We ran PBEsol+U, on the structure from r2SCAN+U on KCaV2F9 [C222_1] and found that its electronic contribution to the dielectric constant is 2.44.
When CuZn2InS4 [Pmn21] is calculated with DFT-r2SCAN, the electronic contribution to the dielectric constant is 6.46, the frequency of the lowest-lying optic mode at the zone centre is 60 cm-1, the maximum phonon frequency ω_max at Γ (with NAC) is 349 cm-1 and the mean infrared-active phonon frequency is 264 cm-1.
When MgGeAs2 [I-42d] is calculated with HSEsol, the electronic contribution to the dielectric constant is 9.53, the frequency of the lowest-lying optic mode at the zone centre is 74 cm-1 and the maximum phonon frequency ω_max at Γ (with NAC) is 329 cm-1.
We ran r2SCANh on Sr22Nb10O47 [P1] and found that its electronic contribution to the dielectric constant is 3.54, its frequency of the lowest-lying optic mode at the zone centre is 18 cm-1 and its maximum phonon frequency ω_max at Γ (with NAC) is 869 cm-1.
When Sm3AuO6 [P-1] is calculated with r2SCANh, the electronic contribution to the dielectric constant is 4.48, the frequency of the lowest-lying optic mode at the zone centre is 68 cm-1 and the maximum phonon frequency ω_max at Γ (with NAC) is 686 cm-1.
We ran DFT-r2SCAN on ZnO [F-43m] and found that its electronic contribution to the dielectric constant is 4.51, its frequency of the lowest-lying optic mode at the zone centre is 390 cm-1, its maximum phonon frequency ω_max at Γ (with NAC) is 559 cm-1 and its mean infrared-active phonon frequency is 390 cm-1. Experimentally, ZnO (P63mc) has an electronic permittivity of 3.7.
We ran DFT-r2SCAN on xenotime-type ScAsO4 and found that its electronic contribution to the dielectric constant is 3.84, its frequency of the lowest-lying optic mode at the zone centre is 98 cm-1, its maximum phonon frequency ω_max at Γ (with NAC) is 948 cm-1 and its mean infrared-active phonon frequency is 287 cm-1.
We ran DFT-HSE06 on defect chalcopyrite ZnGa2S4 and found that its electronic contribution to the dielectric constant is 5.21, its frequency of the lowest-lying optic mode at the zone centre is 109 cm-1 and its maximum phonon frequency ω_max at Γ (with NAC) is 401 cm-1.